Computed values

TaNbPN (space group P1)
functional: hybrid DFT (HSE06)
remark: doubtful: it includes the strain energy of another functional's geometry
mixing enthalpy with respect to Imm2 TaNbP2 and Imm2 TaNbN2: 377.2 meV/atom

NbTi2HfN4 (space group P-1, no. 2), neutral hafnium antisite on the titanium site, 32-atom supercell, referenced to the pure elements
functional: DFT-PBEsol
E_form: 0.14 eV